compound  symmetry  case  method  result
InSbSeTe2  C2/m  +3% uniaxial strain along [010], other dimensions held  HSE06+D3(BJ)  theoretical smallest direct gap 0.355 eV; energy relative to the unstrained cell 6.317 meV/atom; uniaxial stress, positive in tension 2.340 GPa
triclinic CdAl<sub>2</sub>SeTe<sub>3</sub>  P1  uniaxially strained by +1.5% along [010]  DD-RSH-CAM  theoretical smallest direct gap 2.712 eV
monoclinic Cu<sub>2</sub>MgGeSSe<sub>3</sub>  Cm  pressurized to 2 GPa  DFT-HSE06  theoretical smallest direct gap 1.553 eV
YScCu2Te4  P2/m  -  RS-DDH+SOC  theoretical smallest direct gap 0.826 eV